Compound  Symmetry  Case  Functional  Remark  Result
SrCaAuN  Cmcm  -  PET-OMAD-S+D3(BJ) (machine-learned potential)  -  formation energy from the elements -0.85 eV per atom
Y8Pt3PSe4  R-3m, #166  -  HSE  -  DOS near EF (about ±0.4 eV) 0.528 states/eV per atom
La2PdSb2  P63mc, #186  neutral Pd interstitial, 40-atom supercell  GGA-PBEsol  doubtful: the cells may differ in a second way, such as a distortion that only some of them made, so their differences needn't come from the stated change  displacement d_max of the most displaced host atom 0.852 Å
Ta3W2Ru  P4/mmm, #123  (110) surface, 4.5 Å thick film  r²SCAN  -  average distance from each atom to its closest neighbor 2.616 Å; film thickness (nucleus to nucleus) 2.224 Å; shortest nearest-neighbor distance 2.568 Å